First-principles data

CaMgSeS (Amm2, No. 38), uniaxial strain ∥ [010]: -2.4% by GGA-PBEsol => total energy per atom referenced to zero strain 2.715 meV/atom, σ_uniaxial (tensile > 0) -1.570 GPa
ordered Sn0.375Ge0.375Si0.25 (R3m, No. 160) by rSCAN => density of states within about 0.2 eV of the Fermi energy 0.134 states/eV per atom
α-SrSiO3 (C2/c), +1.2% biaxial strain in the (001) plane by r²SCAN (remark: without LO-TO splitting) => highest optical phonon frequency at Γ 1144 cm^-1
In4PAs2Sb (I-42m, No. 121) by r²SCAN+SOC => average volume per atom 29 Å3/atom
LaInSi (Pmmm, No. 47) by r²SCAN => density of states within about 0.2 eV of the Fermi energy 0.350 states/eV per atom, free-carrier plasma energy averaged over all directions 2.937 eV, mean ρ_0 × λ over crystal directions 32.98 10⁻¹⁶ Ω m²
Hf2N2S (I4/mmm) by PET-OMAD-S (machine-learned potential) => lowest zone-center optical phonon frequency (negative if imaginary) 38.66 cm^-1
Sr2H4SeS3 (Cm, No. 8), uniaxial strain ∥ [001]: -1% by rVV10 => theoretical E_g 3.0 eV
Pb2MgSe3 (P-3m1, No. 164) by GGA-PBEsol => formation energy from the elements -0.7 eV per atom
Mg2ZrZn6 (P6/mmm, No. 191) by GGA-PBEsol (remark: without LO-TO splitting) => highest optical phonon frequency at Γ 216 cm^-1
SrNiTeO6 (P312), +3.6% biaxial strain in the (0001) plane, other dimensions held by GGA-PBEsol (remark: without LO-TO splitting) => highest optical phonon frequency at Γ 639 cm^-1
CdHgVO4 (Cm, No. 8) by r²SCAN => lowest zone-center optical phonon frequency (negative if imaginary) 74.24 cm^-1
AlB2N3 (I-4m2, No. 119) by RS-DDH => theoretical E_g 5.0 eV
HfGe4SiN8 (R3m) by GGA-PBEsol => formation energy from the elements -0.4 eV per atom
CaBiTe3 (C2/m, No. 12) by r²SCAN => average volume per atom 41 Å3/atom
AgGeSiAs2P (P1, No. 1) by AM05 => density of states within about 0.4 eV of the Fermi energy 0.179 states/eV per atom
Sc6Cu4AlIn (I4/mmm, No. 139) by PET-OMat-S (machine-learned potential) => average volume per atom 19 Å3/atom